Sm2SiO5 (P21/c): theory against experiment

Density
- lab: 6550 kg/m³, or 6.55 g/cm³
- lab: 6.36 g/cm³
- calculated, r2SCAN: 6.4 g/cm³
- calculated, r2SCANh: 6.43 g/cm³